Within r2SCAN+rVV10, a short-circuited Mo(110)/wurtzite Al0.67Sc0.33N(0001)/Mo(110) capacitor (8 cation planes thick, ordered alloy with zigzag chains of the rarer cation, bcc Mo strained to fit the film, single domain, with Ga in place of all the outermost cations at its top interface, polarized away from the top interface, at the interface that the polarization points toward) (remark: not checked against measurements; an interface reacted) is found to have a height of the first electrode layer above the film's outermost cations of 2.58 Å, a rumpling of the electrode's first atomic plane of 0.43 Å, an areal Bader charge density of the nearer half of the electrode of -3.31 e/nm², a mean Bader charge on the outermost nitrogen atoms of the film of -2.23 e and a maximum height of the film's N atoms above its outermost cation plane of -0.31 Å. a short-circuited Pt(111)/wurtzite Al0.67Sc0.33N(0001)/Pt(111) capacitor (8 cation planes thick, ordered alloy with zigzag chains of the rarer cation, fcc Pt strained to fit the film, abrupt single-domain model, with 1 N removed and 1 O added for each outermost cation at its top interface, polarized away from the top interface, at the interface that the polarization points away from) was studied in r2SCAN+rVV10 (remark: not checked against measurements), where its height of the first electrode layer above the film's outermost cations equals 2.91 Å, its rumpling of the electrode's first atomic plane equals 0.09 Å, its areal Bader charge density of the nearer half of the electrode equals -2.33 e/nm², its mean Bader charge on the outermost oxygen atoms of the film equals -1.61 e and its maximum height of the film's O atoms above its outermost cation plane equals 0.26 Å. Within r2SCAN+rVV10, an Au(001) top electrode / P4mm PbTiO3(001) / SrO-terminated SrRuO3(001) bottom electrode stack under short-circuit conditions (17 cation planes thick, ending in TiO2, cubic perovskite SrRuO3 and fcc Au strained to fit the film, abrupt single-domain model, polarized away from the top interface, at the interface that the polarization points toward) (remark: not checked against measurements; the top electrode is strained by up to 5.7%) is found to have a height of the first electrode layer above the film's outermost cations of 1.93 Å, a rumpling of the electrode's first atomic plane of 0.25 Å, an areal Bader charge density of the nearer half of the electrode of -0.08 e/nm², a mean Bader charge on the outermost oxygen atoms of the film of -1.29 e and a maximum height of the film's O atoms above its outermost cation plane of -0.17 Å. a short-circuited RuAl(110)/Hf0.5Zr0.5O2(001)/RuAl(110) capacitor with a ferroelectric Pca2_1 film (8 cation planes thick, ordered alloy, CsCl-type RuAl strained to fit the film, abrupt single-domain model, polarization counted from cubic fluorite, with 1/2 O removed and 1/2 F added for each outermost cation at its top interface, polarized toward the top interface, at the interface that the polarization points toward) was studied in r2SCAN+rVV10 (remark: not checked against measurements; the film reconstructed here), where its height of the first electrode layer above the film's outermost cations equals 2.49 Å, its rumpling of the electrode's first atomic plane equals 0.42 Å, its areal Bader charge density of the nearer half of the electrode equals -2.39 e/nm², its mean Bader charge on the outermost fluorine atoms of the film equals -0.81 e, its mean Bader charge on the outermost oxygen atoms of the film equals -1.30 e and its maximum height of the film's F atoms above its outermost cation plane equals -0.12 Å. a shorted capacitor of polar (Pca21) Hf0.5Zr0.5O2 (001) between Ti-ended TiN(111) electrodes (8 cation planes thick, ordered alloy, rock-salt TiN strained to fit the film, abrupt single-domain model, polarization counted from cubic fluorite, with Mo in place of the metal of the electrode's first plane at its top interface, polarized toward the top interface, at the interface that the polarization points toward) was studied in r2SCAN+rVV10 (remark: not checked against measurements), where its height of the first electrode layer above the film's outermost cations equals 2.51 Å, its rumpling of the electrode's first atomic plane equals 0.41 Å, its areal Bader charge density of the nearer half of the electrode equals 0.26 e/nm², its mean Bader charge on the outermost oxygen atoms of the film equals -1.27 e and its maximum height of the film's O atoms above its outermost cation plane equals 1.19 Å. Within r2SCAN+rVV10, a shorted capacitor of polar (Pca21) Hf0.5Zr0.5O2 (001) between V(111) electrodes (8 cation planes thick, ordered alloy, bcc V strained to fit the film, abrupt single-domain model, polarization counted from cubic fluorite, at the interface that the polarization points toward) (remark: not checked against measurements; an electrode reconstructed; the film reconstructed here) is found to have a height of the first electrode layer above the film's outermost cations of 2.08 Å, a rumpling of the electrode's first atomic plane of 0.39 Å, an areal Bader charge density of the nearer half of the electrode of 2.14 e/nm², a mean Bader charge on the outermost oxygen atoms of the film of -1.34 e and a maximum height of the film's O atoms above its outermost cation plane of 1.57 Å. a shorted capacitor of polar (Pca21) Hf0.5Zr0.5O2 (001) between Ni(001) electrodes (6 cation planes thick, ordered alloy, fcc Ni strained to fit the film, abrupt single-domain model, polarization counted from cubic fluorite, at the interface that the polarization points away from) was studied in r2SCAN+rVV10 (remark: not checked against measurements), where its height of the first electrode layer above the film's outermost cations equals 2.77 Å, its rumpling of the electrode's first atomic plane equals 0.36 Å, its areal Bader charge density of the nearer half of the electrode equals 2.25 e/nm², its mean magnetic moment in the electrode's first plane equals 0.79 μB, its mean Bader charge on the outermost oxygen atoms of the film equals -1.22 e and its maximum height of the film's O atoms above its outermost cation plane equals 1.28 Å. a polar Pca2_1 ZrO2(001) slab between the Ti faces of two TiN(111) electrodes shorted together (8 cation planes thick, rock-salt TiN strained to fit the film, abrupt single-domain model, polarization counted from cubic fluorite, with 1/2 F added for each outermost cation at its top interface, polarized toward the top interface, at the interface that the polarization points toward) was studied in r2SCAN+rVV10 (remark: not checked against measurements), where its height of the first electrode layer above the film's outermost cations equals 2.70 Å, its rumpling of the electrode's first atomic plane equals 0.16 Å, its areal Bader charge density of the nearer half of the electrode equals 6.07 e/nm², its mean Bader charge on the outermost fluorine atoms of the film equals -0.82 e, its mean Bader charge on the outermost oxygen atoms of the film equals -1.37 e and its maximum height of the film's F atoms above its outermost cation plane equals 0.71 Å. an MFM capacitor at V = 0 (film: Pca21 HfO2 (001), both electrodes: W (110)) (8 cation planes thick, bcc W strained to fit the film, abrupt single-domain model, polarization counted from cubic fluorite, with 1/2 H added for each outermost cation at its top interface, polarized away from the top interface, at the interface that the polarization points away from) was studied in r2SCAN+rVV10 (remark: not checked against measurements), where its height of the first electrode layer above the film's outermost cations equals 2.85 Å, its rumpling of the electrode's first atomic plane equals 0.29 Å, its areal Bader charge density of the nearer half of the electrode equals 4.43 e/nm², its mean Bader charge on the outermost hydrogen atoms of the film equals -0.47 e, its mean Bader charge on the outermost oxygen atoms of the film equals -1.25 e and its maximum height of the film's H atoms above its outermost cation plane equals 1.44 Å. a short-circuited Rh(111)/wurtzite Al0.86B0.14N(0001)/Rh(111) capacitor (8 cation monolayers, ordered supercell with zigzag chains of the less abundant cation, fcc Rh strained to match the film in-plane, atomically abrupt single-domain model, interface at the tail of P) was studied in r2SCAN+rVV10 (remark: not checked against measurements), where its height of the first electrode layer above the film's outermost cations equals 2.56 Å, its rumpling of the electrode's first atomic plane equals 0.24 Å, its areal Bader charge density of the nearer half of the electrode equals 2.01 e/nm², its mean Bader charge on the outermost nitrogen atoms of the film equals -2.01 e and its maximum height of the film's N atoms above its outermost cation plane equals 0.56 Å. Within r2SCAN+rVV10, a shorted capacitor of polar (Pca21) HfO2 (111) between Ru(0001) electrodes (6 cation planes thick, hcp Ru strained to fit the film, abrupt single-domain model, polarization counted from cubic fluorite, with 1/2 O removed for each outermost cation at its top interface, polarized away from the top interface, at the interface that the polarization points toward) (remark: not checked against measurements) is found to have a height of the first electrode layer above the film's outermost cations of 2.79 Å, a rumpling of the electrode's first atomic plane of 0.16 Å, an areal Bader charge density of the nearer half of the electrode of -0.86 e/nm², a mean Bader charge on the outermost oxygen atoms of the film of -1.27 e and a maximum height of the film's O atoms above its outermost cation plane of 0.78 Å. a shorted capacitor of tetragonal (P4mm) BaTiO3 (001) between Ru(0001) electrodes (11 cation planes thick, ending in TiO2, hcp Ru strained to fit the film, abrupt single-domain model, at the interface that the polarization points toward) was studied in r2SCAN+rVV10 (remark: not checked against measurements), where its height of the first electrode layer above the film's outermost cations equals 2.21 Å, its rumpling of the electrode's first atomic plane equals 0.25 Å, its areal Bader charge density of the nearer half of the electrode equals 1.42 e/nm², its mean Bader charge on the outermost oxygen atoms of the film equals -1.21 e and its maximum height of the film's O atoms above its outermost cation plane equals 0.15 Å. Within r2SCAN+rVV10, a polar Pca2_1 HfO2(001) slab between the Ti faces of two TiC(111) electrodes shorted together (8 cation planes thick, rock-salt TiC strained to fit the film, abrupt single-domain model, polarization counted from cubic fluorite, at the interface that the polarization points toward) (remark: not checked against measurements; the film became distorted at an interface; the film reconstructed here) is found to have a height of the first electrode layer above the film's outermost cations of 2.69 Å, a rumpling of the electrode's first atomic plane of 0.14 Å, an areal Bader charge density of the nearer half of the electrode of 6.04 e/nm², a mean Bader charge on the outermost oxygen atoms of the film of -1.38 e and a maximum height of the film's O atoms above its outermost cation plane of 1.53 Å. Within r2SCAN+rVV10, a wurtzite-phase Zn0.67Mg0.33O (0001) layer between two grounded Rh-terminated RhAl (001) contacts (8 cation planes thick, ordered alloy with zigzag chains of the rarer cation, CsCl-type RhAl strained to fit the film, abrupt single-domain model, at the interface that the polarization points away from) (remark: not checked against measurements; the electrode is strained by up to 5.8%) is found to have a height of the first electrode layer above the film's outermost cations of 2.60 Å, a rumpling of the electrode's first atomic plane of 0.08 Å, an areal Bader charge density of the nearer half of the electrode of 2.70 e/nm², a mean Bader charge on the outermost oxygen atoms of the film of -1.29 e and a maximum height of the film's O atoms above its outermost cation plane of 0.66 Å. Within r2SCAN+rVV10, a shorted capacitor of tetragonal (P4mm) PbTiO3 (001) between Cu(001) electrodes (16 cation planes thick, ending in TiO2 below and PbO above, fcc Cu strained to fit the film, abrupt single-domain model, polarized toward the top interface, reached by spontaneous reversal from the opposite polarity, at the interface that the polarization points toward) (remark: not checked against measurements; the electrode is strained by up to 8.7%; the film reconstructed here) is found to have a height of the first electrode layer above the film's outermost cations of 2.47 Å, a rumpling of the electrode's first atomic plane of 0.20 Å, an areal Bader charge density of the nearer half of the electrode of -0.78 e/nm², a mean Bader charge on the outermost oxygen atoms of the film of -1.18 e and a maximum height of the film's O atoms above its outermost cation plane of -0.36 Å. a wurtzite-phase Ga0.67Sc0.33N (0001) layer between two grounded Al-terminated RuAl (001) contacts (8 cation planes thick, ordered alloy with zigzag chains of the rarer cation, CsCl-type RuAl strained to fit the film, abrupt single-domain model, at the interface that the polarization points toward) was studied in r2SCAN+rVV10 (remark: not checked against measurements), where its height of the first electrode layer above the film's outermost cations equals 2.33 Å, its rumpling of the electrode's first atomic plane equals 0.44 Å, its areal Bader charge density of the nearer half of the electrode equals 2.07 e/nm², its mean Bader charge on the outermost nitrogen atoms of the film equals -1.68 e and its maximum height of the film's N atoms above its outermost cation plane equals -0.12 Å.